Hf4N2AsTe [P-6m2] | SevenNet-l3i5 (machine-learned potential) (remark: without LO-TO splitting) | highest phonon wavenumber at q = 0 (without LO–TO splitting) 498 cm⁻¹
AgLa$_{5}$ [P4/mmm, No. 123], +3% biaxial strain in the (110) plane | r2SCAN meta-GGA | strain along the (110) plane normal -3.052 %